## Ag₃Ta (space group P4/nmm, #129)
PBEsol results
density of states within about 0.2 eV of the Fermi level: 0.442 states/eV per atom

## InSbF6 (space group C2/m)
HSE06 results
remark: doubtful: it includes the strain energy of another functional's geometry
formation energy: -2.5 eV per atom

## MoTaN₂ (space group Pmm2, #25)
RPA@r²SCAN results
formation energy: -0.8 eV per atom

## Ir₁₀VNb (space group C2/m, #12), constrained to the ZrNbIr₁₀ lattice
r²SCAN+SOC results
theoretical band gap: 0.0 eV

## AlCl₂Br (space group C2/m, #12)
HSE06+D3 results
volume: 33 Å³ per atom

## Cd₄SeSTe₂ (space group I-4, #82)
r2SCAN results
hole mass (harmonic mean over directions): 0.256 m_e

## Zn₄S₂SeTe (space group C2, #5)
r2SCAN results
theoretical band gap: 2.0 eV

## Sn₂Cu₂AuNi₃ (space group Amm2, #38)
SevenNet-l3i5 (machine-learned potential) results
bulk modulus: 130 GPa

## Cu₂Pt₃Mo (space group P4/mmm, #123), -1% isotropic strain within the (001) plane
PBEsol+SOC results
remark: doubtful
density of states within about 0.2 eV of the Fermi level: 0.652 states/eV per atom

## Ta₃NbB₄ (space group Pmm2, #25)
HSE06 results
remark: doubtful: it includes the strain energy of another functional's geometry
formation energy: -0.9 eV per atom

## Zr₃HfY₄O₁₄ (space group R-3m, #166), -1.5% isotropic strain within the (0001) plane
r2SCAN results
theoretical smallest direct gap: 3.399 eV

## Y₂LaO₄ (space group Cmcm, #63), (001) in-plane biaxial strain of +1.5%, no out-of-plane cell relaxation
HSE06 results
remark: doubtful: the average over energy may be far from the value at the Fermi level itself, and can even change the other way
density of states within about 0.4 eV of the Fermi level: 0.143 states/eV per atom

## IrMgCsCl₆ (space group P312, #149)
SevenNet-l3i5+D3(BJ) (machine-learned potential) results
formation energy: -1.4 eV per atom

## HgN₆ (space group P2₁/c, #14), +1.5% isotropic strain within the (100) plane
r²SCAN+D3(BJ) results
remark: doubtful
mean electron effective mass: 7.11 electron masses

## SrSn4Se4S (space group Immm)
HSE06 results
theoretical band gap: 0.4 eV

## Pb4CdS2Te3 (space group Cm), at 4 GPa
optB88-vdW results
theoretical smallest direct gap: 0.663 eV